Simulation summary

[r2SCAN+U] cubic ZrVF₆ (Fm3̄m): separation of the two highest valence bands in the VBM spin channel = 0.00 eV
[r2SCAN shifted to the HSE06 gap + SOC] TlBeCl3 (C2/m): optical absorption edge at 1 μm⁻¹ (direct transitions only) = 4.94 eV, theoretical E_onset − Eg = 0.39 eV, optical absorption edge at 10 μm⁻¹ (direct transitions only) = 5.26 eV, α_dir(589 nm) = 0.00 per μm, photovoltaic efficiency limit of a 0.5 μm film from direct optical transitions = 0.0 %
[r2SCAN meta-GGA] tetragonal La₂ScPt₃Ga₄ (P4̄m2): Pt 5d electron count per atom (filled states) = 8.9, occupied Pt 5d band centre relative to EF = -3.52 eV, Ga 4s electron count per atom (filled states) = 1.2, occupied Ga 4s band centre relative to EF = -6.55 eV, Ga 4p electron count per atom (filled states) = 2.2, occupied Ga 4p band centre relative to EF = -2.69 eV
[r2SCAN meta-GGA] hexagonal LaYPd₄Ga₂ (P6̄m2): ρλ along the worst axis = 26.1 ×10⁻¹⁶ Ω m²
[r2SCAN meta-GGA] monoclinic Zr₃PdGa₃ (C2/m): bulk elastic modulus = 131 GPa
[r2SCAN meta-GGA] orthorhombic Co₃Ni₃Rh₂ (Pmmn): electric field gradient Vzz at Rh = -1.21 ×10²¹ V/m², electric field gradient asymmetry η at the rhodium nucleus = 0.76
[r2SCAN meta-GGA] monoclinic Ti₈CuBi₂ (C2/m): formation energy = -0.11 eV atom⁻¹
[r2SCAN meta-GGA] Pd3AgHg2 (Cmmm): electronic density of states N(EF) with SO coupling = 0.23 per eV per atom
[r2SCAN meta-GGA] monoclinic Hf₂Nb₃P₂ (C2/m): avg. Bader charge (Hf) = 1.26 e, avg. Bader charge (Nb) = 0.35 e, avg. Bader charge (P) = -1.78 e
[r2SCAN+U] cubic La₈CoMn₇O₂₄ (Pm3̄m): Mn 3d electron count per atom (filled states) = 4.9, occupied Mn 3d band centre relative to EF = -4.73 eV, O 2p electron count per atom (filled states) = 5.0, occupied O 2p band centre relative to EF = -4.67 eV
[r2SCAN meta-GGA] hexagonal TaNbGaC (P6̄m2): optical dielectric constant (real part, 633 nm) = 7.4, imaginary part of the dielectric function at 633 nm = 17
[r2SCAN shifted to the HSE06 gap + SOC] FePtSb6 (C2/m): long-wavelength refractive index = 4.78, high-frequency dielectric constant = 22.9, index of refraction at 589 nm = 5.87, static electronic birefringence = 0.215, optical birefringence at 589 nm = 0.246, optical absorption edge at 1 μm⁻¹ (direct transitions only) = 0.52 eV
[r2SCAN meta-GGA] orthorhombic TaMoB (Cmcm): elastic tensor component C44 = 158 GPa, elastic tensor component C55 = 193 GPa, elastic tensor component C66 = 174 GPa
[r2SCAN meta-GGA] orthorhombic TaRhGe (Pnma): bulk elastic modulus = 236 GPa
[r2SCAN meta-GGA] CaAg2In (Fm-3m): ωp = 6.42 eV, √⟨v_F²⟩ = 9.21 ×10⁵ m/s, resistivity–mean free path product (ρλ) = 11.6 ×10⁻¹⁶ Ω m²
[r2SCAN meta-GGA] tetragonal CaAu₂Zn₆ (P4/mmm): λ_dip (reflectance) = 530 nm, reflectance at the dip = 62 %
[r2SCAN meta-GGA] monoclinic Ca₂Ir₂InGe₃ (Cm): elastic tensor component C44 = 73.7 GPa, elastic tensor component C55 = 41.2 GPa, elastic tensor component C66 = 34.2 GPa, elastic tensor component C15 = 2.3 GPa, elastic tensor component C25 = 2.5 GPa, elastic tensor component C35 = -1.0 GPa
[r2SCAN meta-GGA] K2PtS2 (Immm): ∂Eg/∂p = 21.5 meV/GPa, theoretical band gap volume deformation potential = -0.81 eV, theoretical dE_g^dir/d ln V = -1.21 eV, bulk modulus (K) = 37.5 GPa
[r2SCAN meta-GGA] monoclinic Cs₂Cu₃SnF₁₂ (P2₁/c): average volume per atom = 16.4 Å³ per atom
[r2SCAN meta-GGA] tetragonal Y₄Mg₃Ag (P4/mmm): formation energy = -0.16 eV atom⁻¹
[r2SCAN meta-GGA] tetragonal Sc₂VRu₅B₂ (P4/mbm): shear modulus = 114 GPa, tensile modulus = 295 GPa, Poisson's ratio ν = 0.29, ρ = 8.54 g/cm³, bulk modulus (K) = 239 GPa, universal anisotropic index = 0.12
[r2SCAN+rVV10] monoclinic BaGeTe₂ (C2/c): bulk/shear modulus ratio = 2.49, longitudinal elastic wave velocity (vl) = 2.78 km/s, vt = 1.42 km/s, mean acoustic wave velocity = 1.59 km/s, θD = 141 K, lower limit of lattice thermal conductivity = 0.28 W/m-K
[r2SCAN shifted to the HSE06 gap + SOC] monoclinic PbAl₂I₂Br₆ (C2/m): refractive index along the b axis at 589 nm = 1.92, RI at 589 nm (11° from the c axis) = 2.03, index of refraction at 18° to the a-axis for a wavelength of 589 nm = 2.10
[HSE06 hybrid DFT] orthorhombic YAgTe₂ (Amm2): theoretical bandgap energy = 0.00 eV
[r2SCAN meta-GGA] hexagonal PrMgGa (P6̄2m): formation energy = -0.55 eV atom⁻¹
[r2SCAN+rVV10] triclinic AgMn(IO₃)₃ (P1̄): size of the spin moment per manganese atom with spin-orbit interaction included = 4.08 μB
[r2SCAN meta-GGA] tetragonal VNi₄Cu₃ (I4/mmm): electric field gradient Vzz at V = -0.92 ×10²¹ V/m², electric field gradient asymmetry η at the vanadium nucleus = 0.00, magnitude of CQ(V) = 1.15 MHz, highest nuclear quadrupole resonance frequency of vanadium = 0.247 MHz, electric field gradient Vzz at Ni = -2.52 ×10²¹ V/m², electric field gradient asymmetry η at the nickel nucleus = 0.35
[r2SCAN+U] LiIn2NpCl6 (C2/m): In 5s electron count per atom (filled states) = 1.9, centroid of the occupied In 5s PDOS (E_VBM = 0) = -2.73 eV, In 5p electron count per atom (filled states) = 0.6, Np 6d electron count per atom (filled states) = 1.7, Np 5f electron count per atom (filled states) = 4.2, centroid of the occupied Np 5f PDOS (E_VBM = 0) = -0.30 eV
[r2SCAN + SOC] rhombohedral Ag₆HgF₈ (R3̄): spin-orbit-induced spin splitting in the valence band = 0.00 meV, VB spin-splitting coefficient α = 0.00 eV Å, spin splitting ΔCB = 0.00 meV, CB spin-splitting coefficient α = 0.00 eV Å
[HSE06 hybrid DFT] triclinic Mg₃Fe₄Mo₆O₂₄ (P1̄): maximum magnitude of the atomic-sphere moment μ(Fe) = 3.38 μB, maximum magnitude of the atomic-sphere moment μ(Mo) = 0.46 μB
[r2SCAN meta-GGA] FeCo3P4 (Pm): elastic tensor component C44 = 139 GPa, elastic tensor component C55 = 151 GPa, elastic tensor component C66 = 131 GPa, elastic tensor component C15 = 0.5 GPa, elastic tensor component C25 = 3.4 GPa, elastic tensor component C35 = -0.8 GPa
[r2SCAN meta-GGA] NdIrGe (Pnma): formation energy = -0.90 eV atom⁻¹